Calculated properties

With r2SCAN+rVV10, we obtain for CeCsS$_2$ [R$\bar{3}$m] a G of 23.4 GPa, an E of 59.1 GPa, a Poisson's coefficient ν of 0.26, a volumetric mass density of 4.44 g cm⁻³, an incompressibility K of 41.8 GPa and an A$_U$ of 0.66.
With DFT (r2SCAN), we obtain for AgMg$_3$C$_4$O$_{12}$ [C2] a hole effective mass m$_h$* at 6° to the [10$\bar{1}$] axis of 6.7 m_0, a hole effective mass along the b axis of 44 m_0 and a hole effective mass m$_h$* at 19° to the [101] axis of 48 m_0.